First-principles data

titanium orthosilicate (C2), +2% biaxial strain in the (010) plane, other dimensions held | DFT (PBEsol) (remark: doubtful) | mean electron effective mass 2.02 m_e